Calculated properties

Ba2Al5As5 in P3m1 / r2SCAN / ΔH_f -0.75 eV atom⁻¹